DFT results

With r2SCAN+U, we obtain for FeBiCa2O6 (space group #12) a bulk over shear modulus of 2.27, a longitudinal sound speed of 6.41 km/s, a transverse sound speed of 3.37 km/s, a mean sound speed of 3.77 km/s, a Debye temperature of 484 K and a minimum lattice thermal conductivity of 1.4 W/(m K).